Crystal, Space group, System, Method, Remark, Result
Si6C5Ge, P3m1, -, LDA, doubtful, N(E) within ~0.4 eV of EF 0.150 states/eV per atom
WMoSe2Te2, P-6m2, +1.5% biaxial strain in the (0001) plane, LDA, doubtful: the gap is so narrow that the bands may be inverted, CBM effective mass 0.63 m_e